Relaxed structures from a DFT study of Ni substituting for Al at the Σ3 (112)[1-10] symmetric tilt grain boundary in CsCl-type IrAl

They can include metastable forms and reference structures, such as a clean host or a free molecule. Learned potentials proposed many of the starting structures, and made any amorphous part.

A slab (Al79Ir80Ni, net moment 1.8 μB), relaxed in r2SCAN with the first 24 atoms held:
160
Lattice="8.4672 5.1851 0 -8.4672 5.1851 0 0 0 36.31" pbc="T T F"
Al -0.002 0.932 17.431
Ir -4.236 3.514 17.407
Ir -0.002 3.514 17.407
Ir 4.231 3.514 17.407
Al -4.236 6.117 17.431
Al -0.002 6.117 17.431
Al 4.231 6.117 17.431
Ir -0.002 8.699 17.407
Ir -2.119 1.817 18.763
Ir 2.114 1.817 18.763
Al -6.353 4.407 18.77
Al -2.119 4.407 18.77
Al 2.114 4.407 18.77
Al 6.348 4.407 18.77
Ir -2.119 7.002 18.763
Ir 2.114 7.002 18.763
Al -0.002 0.924 20.101
Ir -4.236 3.503 20.126
Ir -0.002 3.503 20.126
Ir 4.231 3.503 20.126
Al -4.236 6.109 20.101
Al -0.002 6.109 20.101
Al 4.231 6.109 20.101
Ir -0.002 8.688 20.126
Al -6.334 5.975 6.511
Al -2.118 5.98 6.53
Al 2.101 5.974 6.511
Al 6.348 5.961 6.489
Ir -2.121 3.362 6.643
Ir 2.111 3.382 6.658
Ir -2.12 8.571 6.663
Ir 2.117 8.568 6.658
Al -4.233 4.311 7.518
Al -0.009 4.31 7.515
Al 4.231 4.303 7.541
Al -0.008 9.485 7.545
Ir 0.004 1.667 7.67
Ir -4.226 6.859 7.677
Ir -0.009 6.858 7.676
Ir 4.225 6.854 7.671
Al -2.121 2.574 8.921
Al 2.117 2.584 8.928
Ni -2.119 7.744 8.939
Al 2.108 7.769 8.929
Ir -6.346 5.185 8.969
Ir -2.121 5.16 8.969
Ir 2.103 5.185 8.969
Ir 6.344 5.173 8.954
Al -0.007 0.882 10.069
Al -4.212 6.085 10.066
Al -0.03 6.085 10.066
Al 4.231 6.068 10.069
Ir -4.241 3.476 10.157
Ir -0.002 3.476 10.157
Ir 4.226 3.485 10.155
Ir -0.001 8.671 10.158
Al -6.359 4.333 11.347
Al 2.118 4.333 11.346
Al 6.346 4.318 11.328
Ir -2.122 1.739 11.374
Ir 2.112 1.738 11.376
Al -2.121 4.334 11.351
Ir -2.121 6.92 11.395
Ir 2.112 6.923 11.376
Ir -0.007 0.032 12.589
Al -4.239 2.62 12.553
Al -0.002 2.619 12.552
Al 4.232 2.62 12.551
Ir -4.245 5.212 12.589
Ir 0.002 5.212 12.589
Ir 4.231 5.217 12.589
Al -0.006 7.805 12.552
Ir -2.121 3.487 13.799
Ir 2.115 3.486 13.8
Al -6.355 6.076 13.801
Al -2.121 6.077 13.798
Al 2.114 6.076 13.801
Al 6.346 6.076 13.8
Ir -2.121 8.677 13.804
Ir 2.11 8.671 13.8
Ir -0.004 1.77 15
Al -4.238 4.363 15.016
Al -0.003 4.363 15.016
Al 4.231 4.363 15.017
Ir -4.237 6.955 15.001
Ir -0.003 6.955 15.001
Ir 4.23 6.955 15
Al -0.004 9.548 15.017
Ir -6.354 5.231 16.249
Ir -2.12 5.23 16.247
Ir 2.114 5.231 16.249
Al -2.12 2.633 16.271
Al 2.114 2.633 16.27
Ir 6.347 5.232 16.251
Al -2.12 7.818 16.269
Al 2.114 7.818 16.27
Al -2.119 2.627 21.269
Al 2.114 2.627 21.269
Ir -6.353 5.228 21.279
Ir -2.12 5.228 21.278
Ir 2.114 5.228 21.279
Ir 6.348 5.228 21.279
Al -2.119 7.812 21.269
Al 2.114 7.812 21.269
Ir -0.003 1.754 22.534
Al 4.23 4.35 22.512
Al -4.237 4.35 22.512
Al -0.004 4.35 22.512
Ir -4.237 6.939 22.534
Ir -0.004 6.939 22.534
Ir 4.23 6.939 22.534
Al -0.004 9.535 22.512
Ir -2.121 3.487 23.723
Ir 2.112 3.487 23.723
Al -6.354 6.07 23.748
Al -2.12 6.07 23.748
Al 2.113 6.07 23.748
Al 6.347 6.07 23.748
Ir -2.121 8.672 23.723
Ir 2.112 8.672 23.723
Ir -4.238 5.186 24.944
Ir -0.004 5.186 24.944
Ir 4.229 5.186 24.944
Ir 8.463 5.186 24.944
Al -4.237 2.6 24.966
Al -0.003 2.6 24.966
Al 4.23 2.6 24.966
Al -0.003 7.785 24.966
Ir -2.121 1.741 26.157
Ir 2.113 1.741 26.157
Al -6.354 4.329 26.24
Al -2.12 4.329 26.24
Al 2.113 4.329 26.24
Al 6.347 4.329 26.24
Ir -2.121 6.926 26.157
Ir 2.112 6.926 26.157
Al -0.003 0.839 27.388
Ir -4.237 3.436 27.351
Ir -0.004 3.436 27.351
Ir 4.23 3.436 27.351
Al -4.236 6.024 27.388
Al -0.003 6.024 27.388
Al 4.231 6.024 27.388
Ir -0.004 8.621 27.351
Ir -6.35 5.107 28.639
Ir -2.117 5.107 28.639
Ir 2.117 5.107 28.639
Ir 6.35 5.107 28.639
Al -2.119 2.563 28.804
Al 2.114 2.563 28.804
Al -2.119 7.748 28.804
Al 2.114 7.748 28.804
Ir -0.001 1.633 29.66
Ir -4.234 6.819 29.66
Ir -0.001 6.819 29.66
Ir 4.233 6.819 29.66
Al -4.233 4.229 29.813
Al 0 4.229 29.813
Al 4.234 4.229 29.813
Al 0 9.414 29.813
